Formula & Space group & Method & Remark & Lowest zone-center optical phonon frequency (negative if imaginary) [cm⁻¹] \\
\hline
Ba2SrB2O6 & C2/m & SevenNet-l3i5+D3(BJ) (machine-learned potential) & - & 83.11 \\
CaY2Te3 & P-3m1 & DFT (PBEsol) & - & 80.52 \\
Ta3Zn2N & P4_132 & DFT (PBEsol) & - & 96.31 \\
RbAgGaF6 & C2 & SevenNet-0 (machine-learned potential) & doubtful & 56.87 \\